formula & space group & system & method & remark & result \\
\hline
InGaSe2 & C2/m & sheet, 4 layers & HSE06@PBE & - & electron affinity 4.18 eV \\
ordered Mg₀.₃₇₅Cd₀.₆₂₅Se₀.₂₅Te₀.₇₅ & Cm & As(Te) center (site 6 of 6), 1 out of 18 & r²SCAN & doubtful & net spin moment of the cell 0.234 μB; largest spin moment on one atom 0.046 μB \\
AlBN2 & Cm & - & GGA-PBE & - & lattice constant a 11.40 Å; lattice constant b 2.676 Å; lattice constant c 4.902 Å \\
TiNbO₄(100) surface & I-4m2 & thickness t = 5.9 Å & GGA-PBE & - & work function 3.60 eV \\